Computed values

We ran PET-OMAD-S (machine-learned potential) on SiC [P3m1] and found that its energy relative to the P63mc structure is 1.07 meV/atom.